Computed values

Task: estimate the LAK on r2SCAN geometries result for a Ga atom (neighbours O at 1.82, 1.83 and 1.91 Å; nearest metal Ga at 3.07 Å; 1.82 Å from the defect) with the most spin in its sphere at an O vacancy (charge +1; the missing O was bonded to 1 Ga and 2 Zn; nearest metals Ga at 1.8 Å, Zn at 2.0 Å, Zn at 2.3 Å, Ga at 3.2 Å and Ga at 3.5 Å) in amorphous 1:4:1 indium-gallium-zinc oxide (remark: not checked against measurements; a learned potential made the glass; the isotropic part lacks core polarization; this form is never the stable one in HSE06).
Answer: isotropic average Tr(A)/3 of the ⁶⁹Ga hyperfine tensor 1949 MHz, principal value of A(⁶⁹Ga) with the smallest magnitude 1882 MHz, principal ⁶⁹Ga HFCC (middle in magnitude) 1883 MHz and principal ⁶⁹Ga HFCC (largest in magnitude) 2083 MHz

Q: What does r²SCAN give for an O atom (bonded to 1 In, 1 Ga and 2 Zn; 3.44 Å from the defect) at interstitial H (charge +1; as a hydroxyl; nearest metals Ga at 2.4 Å, Ga at 2.4 Å, Ga at 2.7 Å, Ga at 2.8 Å and Ga at 3.2 Å) in amorphous 1:2:1 indium-gallium-zinc oxide (remark: not checked against measurements; a learned potential made the glass; includes a lasting rearrangement of the glass; without the cell's charged background, about 0.2 eV higher per unit of positive charge; with the core hole its sign may differ)?
A: The initial-state O 1s core-level shift (CLS) from the mean O binding energy in the defect-free film is -0.04 eV and the ΔE_B(O 1s, initial state) with respect to the same site in the defect-free cell is -0.17 eV.

Q: What does ωB97M-V/SMD//B3LYP-D4 with no outer waters give for [Ru(CH4N2O)(H2O)5]³⁺ dissolved in water (octahedral, doublet, ligand bound by 1 carbonyl O; ligand, in any protonation state: urea)?
A: The Wiberg bond order from Ru to the ligand's carbonyl O is 0.52, the minimum Ru–water Wiberg bond order is 0.34 and the largest Ru–water Wiberg bond order is 0.39.

Task: estimate the r²SCAN result for cleavage through a sheet of interstitial Li in the (10-10) plane of AlN [No. 186] (wurtzite structure, 1.62 Li per nm² or 1 per 4 primitive cells of the plane, neutral cell, cut between atomic planes 1.79 Å apart, with Al and N outermost on both sides).
Answer: decohesion energy without relaxation at a separation of 0.25 Å beyond the equilibrium interplanar spacing 0.527 J/m2, decohesion energy without relaxation at a separation of 0.45 Å beyond the equilibrium interplanar spacing 1.275 J/m2, decohesion energy without relaxation at a separation of 0.65 Å beyond the equilibrium interplanar spacing 2.023 J/m2, decohesion energy without relaxation at a separation of 0.9 Å beyond the equilibrium interplanar spacing 2.829 J/m2, decohesion energy without relaxation at a separation of 1.4 Å beyond the equilibrium interplanar spacing 3.915 J/m2 and decohesion energy without relaxation at a separation of 2.2 Å beyond the equilibrium interplanar spacing 4.631 J/m2

Task: estimate the r²SCAN result for a free-standing 0.66 nm thick (100) film of TaP [No. 109] (4 atomic layers) (remark: this method missed its lab check on elements' work functions).
Answer: electron work function 4.91 eV

Task: estimate the transition-state theory on optB88-vdW//r2SCAN+rVV10 result for the reaction Hf(OiPr)4 → Hf(OiPr)3* + OiPr* (Hf(OiPr)4 = tetraisopropoxohafnium) at a full inhibitor layer of butanethiol (bound by BuSH → C4H9S* + ½ H2; 6.1 per nm²) on clean copper (111) surface (1.48 nm² cell, gas at 10 Pa) (remark: not checked against measurements; a structure isn't fully relaxed; a surface atom is drawn up, over an unknown barrier; from a constrained structure, not a true saddle; its electronic state is in doubt; with estimated vibrations).
Answer: log k (base 10, k in s⁻¹) for the surface reaction from the adsorbed state at 250 °C -26.5

Task: estimate the r2SCAN+rVV10 result for m-HfO2 (P21/c) with Zr on 25% of cation sites, arranged so the dopants fill neighbouring cation planes in turn, the planes normal to the polar phase's b axis (stress-free, Hf24Zr8O64 cell).
Answer: effective coordination number around Zr 6.7, mean interatomic distance from Zr to its bonded neighbors 2.139 Å, effective coordination number around Hf 6.7, mean interatomic distance from Hf to its bonded neighbors 2.127 Å, effective coordination number around O 3.4 and mean interatomic distance from O to its bonded neighbors 2.131 Å

Task: estimate the r2SCAN+rVV10//rev-vdW-DF2 result for the reaction Al(N(CH3)2)2I* → Al(N(CH3)2)2* + I* on Al/Sc-terminated Al3Sc(111) (remark: the same calculation in rev-vdW-DF2 missed its lab check; no saddle, as the path falls straight to the products).
Answer: energy barrier of the proposed pathway from the adsorbed reactant 0.08 eV and apparent barrier along the proposed path, referenced to the gas-phase reactant -2.22 eV

Task: estimate the PBE0-D3(BJ)//ωB97X-D3(BJ) result for an intermediate of the gas-phase reaction Zr(N(CH3)2)4 + cyclo[NHSiH2NHSiH2] → Zr(NHSiH2NHSiH2N(CH3)2)(N(CH3)2)3 (singlet, with both the old and the new bonds; second reactant: a molecular model of a silazane ring of two Si; surface modeled: silicon nitride) (remark: not checked against measurements; a structure keeps a stray imaginary mode).
Answer: relative enthalpy ΔH at 298 K (isolated reactants taken as zero) -77.1 kJ/mol

Task: estimate the HSE result for F on O's site in amorphous In-Ga oxide (In:Ga = 3:1) (remark: a learned potential made the glass; not checked against measurements).
Answer: SD over sites of the energy of incorporation from ½F2 into an existing oxygen vacancy (charge +2 before, +1 after, Fermi level at the conduction band edge) 0.43 eV

Task: estimate the optB88-vdW//rev-vdW-DF2 result for MoOCl3 adsorbed on Mo(110) precovered with 23.2 B per nm² (1.12 nm² cell) (remark: the same calculation in rev-vdW-DF2 missed its lab check on clean surfaces).
Answer: adsorption energy E_ads (negative = bound) -3.18 eV

Task: estimate the rev-vdW-DF2 on r2SCAN+rVV10 geometries result for single Cu atom on suspended pristine single-layer 1H-WSe2, 2% biaxial tension applied (remark: the same calculation in r2SCAN+rVV10 missed its lab check).
Answer: E_ads at the most favorable site, referenced to the isolated atom, positive for binding 0.96 eV and relative energy of the permeation transition state (reference: isolated atom) 0.64 eV

Task: estimate the harmonic transition-state theory on r2SCAN+rVV10//rev-vdW-DF2 result for RuH(PF2)2(PF3)2(ads) → RuH(PF2)(PF3)2(ads) + PF2(ads) on Ru(0001) (remark: the same calculation in rev-vdW-DF2 missed its lab check on barriers; the saddle has no imaginary mode on a rigid slab; the path may not begin at the reactant's pose).
Answer: log10 of the reverse rate coefficient in s⁻¹ per surface site at 300 °C, for unit coverages of the reacting species 9.7

Task: estimate the CCSD(T)//ωB97X-D3(BJ) result for dissociative ionization of gaseous SnCl2(NH3) by electron impact to give SnCl2 + NH3⁺ + 2 e⁻ (remark: not checked against measurements).
Answer: thermochemical threshold E_th(0 K) 11.03 eV

Task: estimate the transition-state theory on r2SCAN+rVV10 result for the reaction O-H* + WCl5 → O-WCl4* + HCl on Cu2O(100) with 5.6 bridging OH per nm² (a model of copper's native oxide) (1.43 nm² cell, gas at 10 Pa) (remark: this method missed its lab check on sticking probabilities; a lower, reacted state exists; an electron probably moves on adsorption; includes a rearrangement of the surface; with estimated vibrations).
Answer: E_a(from adsorbed state, 250 °C) in the Arrhenius rate law 0.56 eV, log10 of the forward prefactor in s⁻¹ at 250 °C, with the adsorbed state as the initial state 13.4 and log k (base 10, k in s⁻¹) for the surface reaction from the adsorbed state at 250 °C 8.0

Task: estimate the r2SCAN+rVV10 result for the reaction N(surface) + 3 HF(g) → 3 F(surface) + NH3(g) on β-Si3N4(10-10) (bare starting surface) after loss of 2.3 N/nm² and uptake of 3 F per N lost (1.32 nm² cell) (remark: not checked against measurements; a rebuilt layer, which a real surface needn't reach).
Answer: average reaction energy from zero to this coverage -7.61 eV and coverage-averaged reaction energy, 1.5 nm⁻² → this coverage -6.95 eV

Task: estimate the DD-PBE0 on HSE06 geometries result for a C dopant on a N site in h-BN [No. 194] (at the measured lattice, charge 0, spin 1/2, about D3h symmetry, nucleus: N with 3 B at 1.45 Å, 3.61 Å from the atom with the most spin, mean of 6 alike).
Answer: isotropic hyperfine parameter A_iso of ¹⁴N 0.46 MHz, nitrogen-14 anisotropic hyperfine parameter (A∥ − a)/2 0.35 MHz, ¹⁴N nuclear quadrupole coupling constant -0.09 MHz and local spin population from Voronoi analysis 0.005 electrons

Q: What does r2SCAN with HSE06 band edges give for Cd on Al's site in CuAu-ordered GaAlAs2 [P-4m2] (an ordered alloy) (remark: this method missed its lab check)?
A: The highest stable defect charge state is 0.00 e and the lowest thermodynamically stable charge state is -1 e.

Q: What does r2SCAN+rVV10 give for TiO2 (rutile) ((101) film clamped to the lattice of RuO2, space group P21/c) (remark: not checked against measurements)?
A: The ⟨Ti–X⟩ bond length is 1.946 Å, the minimum Ti bond distance d_min is 1.938 Å, the effective number of nearest neighbors around Ti is 6, the maximum displacement d_max of Ti from its ideal site is 0.00 Å and the maximum displacement d_max of O from its ideal site is 0.06 Å.

Task: estimate the r²SCAN result for the a fault with a vector of about [0 -0.5 0.33], which began as the Mo-rich antiphase boundary on (0 0 1) with displacement vector 1/3[0 0 1] in C11b MoSi2 (remark: it slid to another displacement vector as it relaxed).
Answer: radius of the largest empty sphere, measured to the nearest nucleus 2.02 Å

Q: What does a collision-limit estimate on r2SCAN-D4//PBE0-D3(BJ) with Lindemann falloff give for the gas-phase reaction HCl → Cl + H (remark: not checked against measurements)?
A: The common logarithm of an upper bound to k in s⁻¹ at 300 °C, N2 bath gas at 100 Pa is -31.7.

Q: What does r2SCAN on r2SCAN+rVV10 geometries give for a surface Ru atom (bonded to H, 6 Al and 4 Ru, and to Si of the adsorbate; 0.1 Å above the adsorbate-free surface's top heavy atom; one of 2 alike) beside reacted SiH3Cl (split into SiH (on Ru), 2 × H (on Ru) and Cl (on Al and Ru)) on bare, unpassivated (110) RuAl (coverage 1.00 per nm²) (remark: other products may be lower)?
A: The net Bader charge of the ruthenium atom in the ground state is -1.86 e and the final-state partial charge on Ru from Bader analysis, including the charge of the core hole is -1.71 e.

Task: estimate the HSE06 ΔSCF on r2SCAN+rVV10 geometries result for a surface O atom (bonded to 2 Zr, and to Hf of the adsorbate; 0.3 Å below the adsorbate-free surface's top heavy atom) beside the adsorbed product of the step O-H* + O-Hf(C5H5)(NMe2)2* → (O)2Hf(C5H5)(NMe2)* + HNMe2 (earlier: HfCp(NMe2)3 binds at O-H and loses NMe2 as HNMe2) on hydroxylated monoclinic ZrO2(-111), with 4.5 bridging OH per nm² (coverage 0.75 per nm²) (remark: its lab check passed, but had no case like this; the product may have lower forms).
Answer: O 1s core-level binding energy (CLBE, from the surface's pre-adsorption vacuum level, aligned to one measured peak) 534.69 eV and XPS chemical shift of O 1s from the substrate component 0.06 eV

Task: estimate the GGA-PBEsol result for Pca2₁ ZrO2 with 6.25% Er on cation sites, compensated by vacancies on 1.56% of O sites ((001) film at 0% biaxial strain, one quasi-random Zr30Er2O63 cell, single domain, axis 1 the long one and 3 along the polarization as counted from fluorite) (remark: not checked against measurements).
Answer: elastic modulus C11 348 GPa, elastic modulus C22 363 GPa, elastic modulus C33 359 GPa, elastic modulus C23 125 GPa, elastic modulus C13 114 GPa and elastic modulus C12 144 GPa